Calculated properties

With r2SCAN+rVV10, we obtain for the cubic Al(110)/tetragonal BaS$_{3}$(101) interface (remark: this method failed a lab check: work of separation) a work of separation of 1.08 J m-2.
Calculations on Fm-3m CeO2(111) on R-3m GeSb2Te4(0001) with r2SCAN+rVV10 yield a work of separation of 0.308 J m-2, a d$_{min}$ (film–substrate) of 3.17 angstrom and a potential step due to the interface dipole of 0.128 eV.